[PBEsol ΔSCF on r2SCAN+rVV10 geometries] hydroxylated m-HfO2(-111) slab with 2.3 singly coordinated and 2.3 bridge-bonded OH groups per nm² of surface, N atom (in C8H19N2OW; bonded to C and W) of the adsorbed product of the step O-W(NtBu)2(NMe2)* + H2O → O-W(NtBu)2(OH)* + HNMe2 (earlier: W(NtBu)2(NMe2)2 binds at O-H and loses NMe2 as HNMe2), adsorbed at an areal density of 0.76/nm² (remark: its lab check passed, but had no case like this; the product may have lower forms): N 1s binding energy (referenced to the vacuum level of the adsorbate-free surface, calibrated to one measured line) = 402.75 eV
[r2SCAN molecular dynamics] bare α-quartz SiO2(0001) with a siloxane-bridged termination, one impact of a neutral 25 eV Ne atom, incident along the normal, aimed at a point 0.1 Å from the highest Si atom, on a line that passes 1.57 Å from O at the top and 1.51 Å from O 0.1 Å below the top, slab at 0 K (remark: not checked against measurements; one trajectory, not a mean): final kinetic energy of the scattered Ne atom = 5.88 eV, kinetic energy of reflected neon normalised to its impact energy (E/E0) = 23.5 %, off-normal exit angle of the reflected Ne projectile = 12 degrees, scattering angle of reflected Ne relative to the incident direction = 168 degrees